| crystal | symmetry | system | method | remark | net unpaired spin on all arsenic atoms combined [electrons] | net unpaired spin on all gallium atoms combined [electrons] |
|---|---|---|---|---|---|---|
| zinc-blende GaAs | F-43m | As on Ga's site next to a vacancy of Ga, charge 0, spin 1/2, about C1 symmetry | r2SCAN on HSE06 geometries | probably depends on the cell's size | 0.86 | 0.14 |